formula; symmetry; case; theory; remark; result
Ba3Ca2Si2N6; No. 15; -; r2SCAN; -; "crystallographic density D_x 4.69 g/cm^3; decomposition energy ΔE_d (compound minus competing phases) -36 meV/atom; cohesive energy 4.95 eV per atom"
MgZnTeSe(11-20) surface; No. 160; -; r2SCAN+rVV10; -; E_vac − E_VBM 5.73 eV
Tm3Ni2Hg2; Cmmm; -; r2SCAN+rVV10, with independent particles; -; "extinction coefficient k of the film at 365 nm 2.57; 365 nm refractive index (RI) of the film 2.08"
Li3Al2; R-3m; -; r2SCAN, from the Fermi surface; -; average Drude plasma frequency 5.37 eV
Cd2Si2AsP3; No. 5; -; Boltzmann equation in r2SCAN; -; "relative coherence contribution to the lattice thermal conductivity at room temperature (BTE, r2SCAN) 0.74 %; ratio of κ_L in the most conductive direction to that in the least conductive at room temperature (Boltzmann transport, r²SCAN) 1.09; lattice thermal conductivity along the least conductive direction at room temperature (BTE, r2SCAN) 9.61 W/m-K; mean ratio of phonon line width to phonon frequency at room temperature (DFT-BTE, r2SCAN) 0.94 %; r2SCAN BTE lattice thermal conductivity at room temperature, averaged over x, y and z 10.01 W/m-K"
Cu2ZnSiSe3S; P1; -; r2SCAN; -; bulk modulus B_0 75 GPa
Sc3AsTe2; No. 12; wavelength: 555, thickness: 200; PBEsol, for the best-conducting or the mean polarisation; above a zero of ε1 at 1.27 eV that is too damped to count; first plasmon energy E_p (best-conducting or mean polarisation) 16.49 eV
W2NiB2; No. 71; -; r2SCAN; -; "shear modulus of elasticity 210 GPa; Young's modulus 525 GPa"
CuFeGaO4; No. 74; -; r2SCAN+U; -; bulk modulus B_0 181 GPa
AgTiF6; P-1; -; HSE06; the magnetic order is undecided; net magnetic moment μ 0.00 μB/atom
Ti4MoC4N; No. 166; -; r2SCAN+rVV10; -; bulk modulus B_0 293 GPa
AgCuZnGeTe4; No. 82; -; HSE06; -; calculated energy band gap 0.35 eV